1. MnNi2Ge2 [Cmcm], (001) surface, 14.4 Å film: DFT (r2SCAN) (remark: doubtful) density of states within about 0.2 eV of the Fermi level 1.366 states/eV per atom
2. (11-20) CoPdNi surface [P3m1], film 3.9 angstroms in thickness: RPBE density of states within about 0.2 eV of the Fermi level 1.359 states/eV per atom, spin polarisation near the Fermi level -74.79 %, largest spin moment on one atom 2.095 μB
3. RuNiAl2 [P4/mmm]: DFT-PBEsol density of states within about 0.2 eV of the Fermi level 0.347 states/eV per atom, mean Fermi velocity 5.329 10⁵ m/s
4. (10-10) SiC surface [P6_3/mmc], film 7.4 angstroms in thickness: DFT-PBEsol density of states within about 0.2 eV of the Fermi level 0.430 states/eV per atom